Simulation summary

Within DFT-PBE, LiAg2 (space group P-3m1) is found to have a density of states N(E) averaged over approximately EF ± 0.4 eV of 0.299 states/eV per atom. A neutral interstitial C atom (C_i) in AlB2-type YB2 (space group P6/mmm) (-1% biaxial (0001) strain, 36-atom supercell, Y-rich conditions) was studied in DFT (LDA) (remark: doubtful: it includes the strain energy of another functional's geometry), where its ΔEf equals 0.6 eV.